Calculated properties

Task: estimate the LAK on r²SCAN geometries result for a Ga atom (neighbours O at 1.83, 1.85, 1.85 and 1.87 Å; nearest metal In at 2.86 Å; 3.19 Å from the defect) at interstitial H (charge 0; as H on metal; nearest metals Zn at 1.7 Å, Zn at 1.8 Å, Ga at 3.1 Å, Ga at 3.2 Å and Zn at 3.7 Å) in amorphous 1:1:4 indium-gallium-zinc oxide (remark: a learned potential made the glass; the structure isn't a minimum in HSE06; the isotropic part lacks core polarization; this form is never the stable one in HSE06).
Answer: isotropic average Tr(A)/3 of the ⁶⁹Ga hyperfine tensor -49.9 MHz, ⁶⁹Ga principal HFCC (smallest in magnitude) -47.3 MHz, intermediate-magnitude principal value of the ⁶⁹Ga hyperfine tensor -50.8 MHz and principal value of A(⁶⁹Ga) with the largest magnitude -51.7 MHz

Task: estimate the r²SCAN+rVV10 result for rutile-phase TiO2 containing 1 Al and 1 Ta in place of Ti atoms per 8 formula units (lowest arrangement found, (110) film clamped to the lattice of RuO2, space group Cm, the ideal rutile cell's axes a ≤ b) (remark: this method missed its lab check; for one orientation of the dopants; the cell is polar, so this may be a frozen ferroelectric's response; r2SCAN+rVV10 missed a lab check of how strain shifts anatase's soft mode; undoped rutile TiO2 comes out much too soft).
Answer: soft phonon frequency for polarization along a 96 cm^-1, soft TO mode frequency for E ∥ b 96 cm^-1, polar soft-mode frequency ωSM along c 108 cm^-1, soft-mode dielectric strength normalised to the sum over all polar phonons (E ∥ a) 0.21, soft-mode fraction of the ionic dielectric tensor component ε_ion,bb 0.21 and relative contribution of the soft mode to the lattice dielectric constant along c 0.18

Q: What does r²SCAN with spin–orbit coupling give for orthorhombic GePtY (space group Pnma) (r2SCAN structure, axes b < a < c)?
A: The ⟨vF⟩ is 5.54 ×10⁵ m/s.

Task: estimate the HSE06 on r²SCAN geometries result for a Ga atom (bonded to 4 O; 3.87 Å from the defect) at an O vacancy holding two H (charge +2; as one H on metal and a hydroxyl; the missing O was bonded to 1 In, 1 Ga and 2 Zn; nearest metals Ga at 1.8 Å, In at 2.1 Å, Zn at 2.4 Å, Zn at 2.5 Å and In at 3.5 Å) in a-InGaZnO4 (cooling rate 270 K/ps) (remark: such values missed their lab check; a learned potential made the glass).
Answer: nuclear quadrupole coupling constant C_Q of ⁷¹Ga 11.0 MHz

Task: estimate the RPBE on r²SCAN geometries result for W diffusing interstitially in cubic CNb (space group Fm-3m) (remark: not checked against measurements; the ideal crystal is unstable in this method).
Answer: activation energy for migration in three dimensions 0.38 eV and highest saddle-point energy along the W diffusion path relative to bulk W 10.26 eV

Task: estimate the r²SCAN on r²SCAN+rVV10 geometries result for the reaction Si-O + HF → Si-F + H-O of one molecule with one Si-O bond in amorphous Zn2SiO4 (at one 1.65 Å bond picked as typical, with the attacked Si bonded to 4 O, and the leaving O to 1 Si and 2 Zn at angles of 117° and 134° to the bond) (remark: barely checked against measurements; a learned potential made the glass; other bonds change too; probably about 0.2 eV too low, to judge by coupled cluster on molecules; the search is unsure in glasses with a metal; the highest of 3 saddles).
Answer: energy of the activated complex relative to the free gas and the bare glass 0.97 eV

Q: What does RPBE//rev-vdW-DF2 give for c-[CCCH2CH2CCHCH2CH2]* + O* → c-[CCCH2CH2CHCCH2CH]* + OH* on Ir(211) (remark: not checked against measurements)?
A: The reaction energy with each species adsorbed separately is 0.12 eV.

Q: What does HSE06 give for a stack of Al2O3 on GaN(0001) (interface 2, the N face, (000-1), of GaN against Al2O3) (remark: one small model of the interface; this method missed its lab check)?
A: The VBO (VBM of GaN minus VBM of amorphous Al2O3) is 1.44 eV and the conduction band step going from GaN up to amorphous Al2O3 is 0.79 eV.

Task: estimate the r²SCAN ΔSCF on r²SCAN+rVV10 geometries result for a C atom (bonded to H and 2 C; C-C 1.39 to 1.40 Å) of intact adsorbed ZrCp(NMe2)3 on bare α-Al2O3(0001) (coverage 0.73 per nm²) (remark: its lab check passed, but had no case like this; partly dissociated, with a bond stretched by over 18%; at best metastable, as a reacted form is lower).
Answer: C 1s core-level binding energy (CLBE, from the surface's pre-adsorption vacuum level, aligned to one measured peak) 289.20 eV

Task: estimate the r²SCAN+rVV10//rev-vdW-DF2 result for the reaction CHCHCHCHCCC* + O* → CCHCHCHCCC* + OH* on Mo(110) (remark: the same calculation in rev-vdW-DF2 missed its lab check).
Answer: ΔE‡ from the separately adsorbed reactants 1.42 eV

Q: What does RPBE//rev-vdW-DF2 give for the reaction CH2CHCHC* + O* → CHCHCHC* + OH* on Ru(10-11) (remark: not checked against measurements)?
A: The reaction energy with each species adsorbed separately is 0.25 eV.

Q: What does LDA give for Li-Zr co-doped wurtzite GaN with 4.17% Li and 8.33% Zr on the cation sites (stress-free, one quasi-random Ga42Zr4Li2N48 cell, single domain) (remark: the same calculation in r2SCAN+rVV10 missed its lab check)?
A: The piezo coefficient d33 is 5.0 pm/V, the piezo coefficient d31 is -2.3 pm/V, the piezo coefficient d15 is -3.9 pm/V and the piezoelectric strain coefficient d33,f of a laterally clamped film, along c is 3.45 pm/V.

Task: estimate the LAK on r²SCAN geometries result for a Zn atom (bonded to 4 O at 1.86 to 2.17 Å) in amorphous In-Zn oxide (In:Zn = 2:1) (defect-free, quenched sample 2) (remark: such values missed their lab check; a learned potential made the glass).
Answer: C_Q (e²qQ/h) of ⁶⁷Zn 44.3 MHz

Q: What does r²SCAN+rVV10 on rescaled rev-vdW-DF2 geometries give for one phosphorus atom incorporated on the nickel sublattice of NiSi at 0.1 Å below the Ni/Si-terminated (010) face (axes b < a < c, P relaxes off the site) (remark: the same calculation in rev-vdW-DF2 missed its lab check on pure metals; metastable, as a structure with a displaced host atom lies lower)?
A: The E_f(P_Ni) vs. PH3(g) − 3/2 H2(g) and FM solid Ni is 0.05 eV and the segregation energy relative to the equivalent site 5.0 Å below the surface (negative if this site is favored) is -2.97 eV.

Task: estimate the ωB97M-V//ωB97X-D3(BJ) result for the reaction InCl(NH3)(g) + e⁻ → In(NH3)(g) + Cl⁻(g) (remark: not checked against measurements).
Answer: 0 K thermochemical threshold energy 0.99 eV

Task: estimate the r²SCAN+rVV10 result for Ce in place of Al at the 180° domain wall on (10-10) in wurtzite AlN (the zigzag inversion boundary IDB*, charge +1, one defect per 93 Å² of wall) (remark: not checked against measurements; uncorrected for its images' field, which can attract the wall).
Answer: defect-to-DW binding energy (positive means attraction) 0.068 eV and absolute value of the defect energy difference between the two domains 0.000 eV